DFT results

Within GGA-PBEsol, an isolated sheet of GaAl₂In₃S₃Se₃ (remark: doubtful: the cell and its end members may not have kept one structure) is found to have an enthalpy of mixing from the two-dimensional end members InGaSSe and InAlSSe of the same structure type of -1.938 meV atom⁻¹.